Calculated properties

compound	symmetry	case	theory	result	expt.
AlCaF6Li (LiCAF)	-	temperature: 300	DFT-r2SCAN	largest principal value of the r2SCAN BTE lattice thermal conductivity tensor at 300 K 5.03 W/(m·K); smallest eigenvalue of the κL tensor at 300 K (r2SCAN-BTE) 4.59 W/(m·K); κL,max/κL,min at 300 K (r2SCAN, BTE) 1.09; lattice contribution to the thermal conductivity at 300 K (directional average, single isotope per element, r2SCAN + BTE) 4.74 W/(m·K); ⟨Γ/ω⟩ (phonon BTE, r2SCAN, 300 K) 3.7 %; coherence fraction κC/(κP + κC) at 300 K from r2SCAN BTE calculations 14 %	-
CF2Lu2Ru	Immm, No. 71	-	DFT-r2SCAN	calculated energy gap 0.00 eV	-
NbO6Re	I4, No. 79	-	r2SCAN+rVV10	volumetric mass density 5.74 g/cm^3; atomization energy per atom 6.17 eV atom⁻¹	-
HfN2Zr	R-3m, No. 166	-	r2SCAN, from the optical spectrum	free-carrier plasma energy 7.88 eV	-
La2SbSnTe2	P-4m2, No. 115	-	r2SCAN+rVV10	heat of formation -1.39 eV atom⁻¹	-
BaI2	R3m	-	at 0 K, r2SCAN+rVV10	largest clamped electro-optic coefficient 5.78 pm/V; max. n³r^S 35.4 pm/V; n³r^S/ε in the optimum orientation (ε ∥ applied field) 6.17 pm/V	-
Mg6Ni16P7	Fm-3m, No. 225	compare: mixture	DFT-PBEsol	volume V from the PBE functional revised for solids (PBEsol) 11.65 A^3/atom; E_f (PBEsol) -0.588 eV atom⁻¹	-
KNb3O8	Cmcm, No. 63	-	DFT-r2SCAN	ion-clamped dielectric constant 3.88; wavenumber of the softest optical phonon 55 cm^-1; highest Γ-point phonon frequency including LO–TO splitting 1000 cm^-1; greatest of the three principal refractive indices 2.04; largest principal Born effective charge of Nb 6.70 e	-
InPt5Si	P4/mmm, No. 123	-	DFT-r2SCAN	atomic volume 15.9 A^3/atom	-
GeHTiZr	I4/mmm, No. 139	-	DFT-r2SCAN	atomic volume 13.9 A^3/atom	-
Sr2AuAs	Fm-3m	-	DFT-HSE06	heat of formation -1.00 eV atom⁻¹	-
perovskite NO2SrTa	-	-	DFT-HSE06	atomic volume 12.9 A^3/atom	-
Li6AgBiO6	R-3m	-	DFT-r2SCAN	hole effective mass in the heaviest direction 1.99 m₀; VB1–VB2 splitting at the VBM 0.46 eV; minimum energy separation to the next conduction band for states near the CBM 2.91 eV; minimum energy spacing between the highest and second-highest valence bands near the band edge 0.03 eV; abs(Ec↑ − Ec↓) 0.00 eV; absolute VBM offset between spin channels 0.00 eV	-
GaLiS2Zn	R3m, No. 160	-	DFT-r2SCAN	heat of formation -0.94 eV atom⁻¹	-
Ga2N4TiZn	Pc, No. 7	-	DFT-r2SCAN	ion-clamped dielectric constant (r²SCAN) 6.24	-
Al3LaS6	R3, No. 146	-	DFT (LDA)	attenuation length at a wavelength of 30.4 nm from time-dependent DFT 146.6 nm; attenuation length at a wavelength of 58.4 nm from time-dependent DFT 15.6 nm; TDDFT reflectance at 30.4 nm 0.34 %; TDDFT reflectance at 58.4 nm 6.6 %; ratio of the absorption depth at 30.4 nm to that at 58.4 nm 9.4	-
AsBa2CsH2	P-3m1, No. 164	-	the Bethe-Salpeter equation (on r2SCAN's bands)	Bethe-Salpeter binding energy Eb of the first singlet exciton 0.352 eV; energy of the first bright exciton relative to the lowest singlet exciton 0.000 meV; total oscillator strength of the lowest bright exciton 0.41 per nm³; singlet–triplet exchange splitting of the lowest exciton 100.5 meV	-
O3PbTi	Imma, No. 74	spin-unpolarized	DFT-r2SCAN	volumetric mass density 8.25 g/cm^3; atomization energy per atom 5.72 eV atom⁻¹	O3PbTi (macedonite, tetragonal perovskite, P4mm): density = 7.82 g/cm³
CaF6Zr	P21/m, No. 11	spin-unpolarized	DFT-r2SCAN	heat of formation -4.15 eV atom⁻¹	-
Zr2TiZn	P4/mmm	no spin	DFT-r2SCAN	volumetric mass density 6.28 g/cm^3; electronic DOS g(EF) 1.227 per eV per atom	-
Cl4Li2Zn	I-42m, No. 121	-	r2SCAN, for one domain at 0 K	magnitude of d33 along [001] 0.0 pC/N	-
Ag2BaS2	P-3m1, No. 164	-	DFT-HSE06	calculated energy gap 1.96 eV	-
CaCuIn2	Cmcm	-	r2SCAN+rVV10	net magnetization 0.00 μB/atom	-
B2O6S	C2, No. 5	-	r2SCAN+rVV10	wavenumber of the softest optical phonon 41 cm^-1; highest Γ-point phonon frequency including LO–TO splitting 1581 cm^-1; total hyperbolic bandwidth 663 cm^-1; lowest IR-active phonon frequency 543 cm^-1	-